Simulation summary

According to PBE+SOC, ordered Mg0.5Cd0.5Se (space group #156) has a hole effective mass (harmonic mean over directions) of 0.350 m_0.
According to GFN1-xTB (tight binding), ordered Sn0.5Si4.5C (space group #143) (-1% biaxial strain parallel to (0001)) has a hole effective mass (harmonic mean over directions) of 0.712 m_0, an energy relative to the unstrained structure of 2.858 meV atom⁻¹ and a mean in-plane stress σ_∥ (positive = tensile) of -2.536 GPa.
At the GLLB-SC level, Ge4S2SeTe (space group #6) (+2% biaxial strain parallel to (001)) shows a hole effective mass (harmonic mean over directions) of 2.285 m_0.
At the PW91 level, Al3P2As (space group #44) shows a hole effective mass (harmonic mean over directions) of 0.301 m_0.
According to GGA-PBE, Al4N3F3 (space group C2) (+1% biaxial strain in the (001) plane) has a hole effective mass (harmonic mean over directions) of 2.143 m_0, an energy relative to the unstrained structure of 0.839 meV atom⁻¹ and a mean in-plane stress σ_∥ (positive = tensile) of 2.985 GPa.
According to r²SCAN, Cd4Zn2S3Se3 (space group #156) has a hole effective mass (harmonic mean over directions) of 0.379 m_0.
At the r²SCAN level, Pb3Zr2TiO9 (space group #38) (-4.5% biaxial strain parallel to (100)) shows a hole effective mass (harmonic mean over directions) of 0.631 m_0, an energy relative to the unstrained structure of 46.93 meV atom⁻¹ and a mean in-plane stress σ_∥ (positive = tensile) of -13.42 GPa.
At the LDA level, Cs2NaYF6 (cesium sodium yttrium fluoride) (space group #225) (remark: doubtful) shows a hole effective mass (harmonic mean over directions) of 3.402 m_0.
According to GGA-PBE, wurtzite-stannite Cu2MnGeS4 (remark: doubtful: the gap is so narrow that the bands may be inverted) has a hole effective mass (harmonic mean over directions) of 0.323 m_0.
At the mBJ level, BaSr2Zr3O9 (space group P-3m1) shows a hole effective mass (harmonic mean over directions) of 1.512 m_0.
According to GLLB-SC, SnGeSiN4 (space group Pm) (remark: doubtful) has a hole effective mass (harmonic mean over directions) of 1.790 m_0.
According to LDA, hexagonal InGaO3 has a hole effective mass (harmonic mean over directions) of 1.574 m_0.
At the GGA-PBE level, NaNbO3 (sodium niobate) (space group #161) (uniaxial strain ε = -1.5% along [0001]) (remark: doubtful) shows a hole effective mass (harmonic mean over directions) of 3.107 m_0.
At the SCAN level, In2Ga2SSe3 (space group #156) (-1% biaxial strain parallel to (0001)) shows a hole effective mass (harmonic mean over directions) of 0.411 m_0.
At the r²SCAN level, BaCaZr2O6 (space group #63) (remark: doubtful) shows a hole effective mass (harmonic mean over directions) of 2.354 m_0.
According to r²SCAN, ordered In0.25Sc0.75N (space group #25) (+3% biaxial strain parallel to (001)) (remark: doubtful) has a hole effective mass (harmonic mean over directions) of 0.409 m_0.
At the GGA-PBE level, CdSiCS (space group #156) (uniaxial strain ε = -1% along [0001]) shows a hole effective mass (harmonic mean over directions) of 0.465 m_0, an energy relative to the unstrained structure of 1.406 meV atom⁻¹ and a uniaxial stress (tension positive) of -2.839 GPa.
According to GLLB-SC, Ge2SeTe (space group Cm) (-2% biaxial strain in the (010) plane) has a hole effective mass (harmonic mean over directions) of 0.208 m_0.
At the GGA-PBE level, ordered Hf0.25Ti0.75O2 (space group #3) ((001) plane strained biaxially by +3%, remaining dimensions unchanged) shows a hole effective mass (harmonic mean over directions) of 1.693 m_0.
At the LDA level, MgZnSi2N4 (space group #7) (at 5 GPa) shows a hole effective mass (harmonic mean over directions) of 1.116 m_0.
At the PBE+D3(BJ) level, CaAsTe3 (space group #148) shows a hole effective mass (harmonic mean over directions) of 0.396 m_0, an isotropic shear modulus μ (Hill approximation) of 11.17 GPa, an isotropic Young's modulus in the Voigt–Reuss–Hill (VRH) scheme of 27.00 GPa, an elastic tensor component C11 of 47.63 GPa and an elastic tensor component C12 of 15.58 GPa.
At the mBJ level, YNbO4 (space group Cmmm) shows a hole effective mass (harmonic mean over directions) of 2.748 m_0.
At the rev-vdW-DF2 level, W3MoSe8 (space group Pmm2) (+1.6% uniaxial strain along [100], other dimensions held) shows a hole effective mass (harmonic mean over directions) of 0.902 m_0, an energy relative to the unstrained structure of 2.728 meV atom⁻¹ and a uniaxial stress (tension positive) of 2.764 GPa.
At the r²SCAN+rVV10 level, ordered In0.25Ga0.75Se (space group #156) (+1% biaxial strain parallel to (0001)) shows a hole effective mass (harmonic mean over directions) of 0.255 m_0, an energy relative to the unstrained structure of 1.797 meV atom⁻¹ and a mean in-plane stress σ_∥ (positive = tensile) of 1.093 GPa.
At the r²SCAN level, AlB2N3 (space group #36) (+1.6% biaxial strain parallel to (010)) shows a hole effective mass (harmonic mean over directions) of 0.991 m_0, an energy relative to the unstrained structure of 6.152 meV atom⁻¹ and a mean in-plane stress σ_∥ (positive = tensile) of 8.786 GPa.
According to PW91, KCu2NbSe4 (space group #40) (remark: doubtful) has a hole effective mass (harmonic mean over directions) of 0.917 m_0.
According to rSCAN, HfGeO4 (space group Cmmm) has a hole effective mass (harmonic mean over directions) of 1.660 m_0.
At the r²SCAN level, YSc2Ga2N5 (space group #44) (uniaxial strain ε = +0.8% along [001]) shows a hole effective mass (harmonic mean over directions) of 0.451 m_0, an energy relative to the unstrained structure of 0.694 meV atom⁻¹ and a uniaxial stress (tension positive) of 2.320 GPa.
According to r²SCAN, Rb2KInF6 (space group Fm-3m) (+1.2% biaxial strain in the (001) plane) has a hole effective mass (harmonic mean over directions) of 2.336 m_0, an energy relative to the unstrained structure of 0.995 meV atom⁻¹ and a mean in-plane stress σ_∥ (positive = tensile) of 1.092 GPa.
At the GGA-PBEsol level, alpha-PbF2 (space group Pnma) (+3.6% biaxial strain in the (001) plane) shows a hole effective mass (harmonic mean over directions) of 1.957 m_0, an energy relative to the unstrained structure of 8.621 meV atom⁻¹ and a mean in-plane stress σ_∥ (positive = tensile) of 2.647 GPa.
According to GGA-PBEsol, Li8CeO6 (space group #148) has a hole effective mass (harmonic mean over directions) of 2.059 m_0.
According to r²SCAN, Cu2InGaO4 (space group #10) (uniaxial strain ε = -1% along [100]) (remark: doubtful) has a hole effective mass (harmonic mean over directions) of 1.061 m_0.